At the r²SCAN+SOC level, SrCa$_{4}$Mg (110) in P4/mmm (8.5 Å slab) shows a work function φ of 2.80 eV.
According to PBEsol, ScHfNi (001) in Pnma (3.8 Å slab) has a work function φ of 3.01 eV.